First-principles data

- gaseous GeCl4, name: germanium tetrachloride: binary-encounter-Bethe (BEB) theory on G0W0 levels//ωB97X-D3(BJ) (remark: this method missed its lab check) maximum total EI cross section 15.9 Å²
- bare amorphous Al2O3, Cl atom (bonded to Si) of intact adsorbed SiH2Cl2, coverage 0.90 per nm²: PBEsol ΔSCF on r²SCAN+rVV10 geometries (remark: not checked against measurements; one small patch, and a learned potential made the glass; at best metastable, as a reacted form is lower) Cl 2p3/2 binding energy shift relative to Cl bonded to Si in gas-phase SiH2Cl2 -0.11 eV
- titanium carbosilicide (space group P63/mmc, No. 194), lanthanum diffusing by the vacancy mechanism, on the Si sublattice, in a pair with one Si vacancy: r²SCAN Bader atomic charge of lanthanum in the transition-state configuration 0.24 e, La magnetic moment at the saddle point 0 μB, defect relaxation volume in the saddle-point configuration 16.7 Å3, d_min(La-Ti) at the TS 2.50 Å, d_min(La-Si) at the TS 3.08 Å
- amorphous oxide of In and Ga in the atomic ratio 2:1, O atom (bonded to 3 In and 1 Ga at 1.90 to 2.47 Å), pristine, quenched model 4: HSE06 on r²SCAN geometries (remark: such values missed their lab check; a learned potential made the glass) nuclear quadrupole coupling constant C_Q of ¹⁷O 2.71 MHz